We ran DFT-r2SCAN on a neutral S-site vacancy (site 3 of 4) in Y2MnS4 (space group Cmc2_1) (28-atom cell) (remark: not the ground state) and found that its mean radial shift ⟨Δr⟩ of the defect's first neighbours (negative if inward) is 0.123 Å and its largest displacement magnitude among host-lattice atoms is 0.174 Å.
We ran DFT-PBEsol on Y2CuAgSe4 (space group Pm) and found that its bulk modulus K is 57 GPa.
We ran DFT-HSE06 on In3Al2N2P3 (space group Imm2) and found that its formation energy is -0.29 eV per atom.
We ran DFT-PBEsol on the (110) surface of Hf5In (space group P4/mmm) (6.6 Å film) and found that its workfunction is 4.02 eV.